DFT-PBEsol predicts that SnGe2O6 (space group P-31m, no. 162) has a bulk modulus B_0 of 212 GPa.
r2SCAN+rVV10 gives TaMo2S2Se4 (space group P3m1, no. 156) a D(E) averaged from about 0.2 eV below to about 0.2 eV above E_F of 0.284 states/eV per atom.